Simulation summary

1. Si at the Σ13 (431)[-111] symmetric tilt grain boundary in bcc W, substituting for W, 3.91 solute atoms per nm²: LAK + Landauer transport (remark: the same calculation in r2SCAN missed its lab check on pure metals' clean boundaries; the solute changed the boundary's structure; the functionals differ widely on the added resistance; may not be converged) additional specific resistance due to the solute -0.1 fΩ m², RA product 1.80 fΩ m², ⟨R⟩, average electron reflection probability 56.4 %, G/A (Landauer) 0.3133 ×10¹⁵ S/m²